Calculated properties

DFT-HSE06 gives Ca2LaNbO6 (space group R-3) a calculated lowest direct band-gap energy E_dir of 5.146 eV.
DFT-PBEsol gives HfWGa (space group Imma) a polycrystalline P-wave velocity of 4.718 km s⁻¹, a polycrystalline transverse sound velocity of 2.623 km s⁻¹ and a Debye temperature (elastic) of 338.0 K.
DFT-r2SCAN predicts that PdPbF6 (space group R-3) (+1% biaxial strain in the (0001) plane) has a calculated lowest direct band-gap energy E_dir of 2.302 eV.
DFT-PBEsol predicts that Hf2CO (space group P4/nmm) has a min. optical phonon freq. at Γ (imag. as negative) of 77.00 cm⁻¹.